compound  space group  case  functional  cell volume per atom [Å3/atom]
AuAl  P2_1/m, #11  -  PBEsol  16.9
ordered Cd0.5Hg0.5CN2  R-3m, #166  2/2 superlattice  PBEsol  13.4
RuInSn  P4/nbm  2 + 2 superlattice  MACE-MPA-0 (machine-learned potential)  20.6
Zr2PdPtCu2In2  Pmmm  2 + 2 superlattice  r2SCAN  17.3